First-principles data

TiTaCr4 in F-43m, No. 216
functional: DFT (LDA)
mean atomic volume: 12.8 Å3/atom

OsGaCl6 in R-3m, No. 166
functional: r2SCAN+rVV10
remark: not the ground state
formation energy: -0.84 eV per atom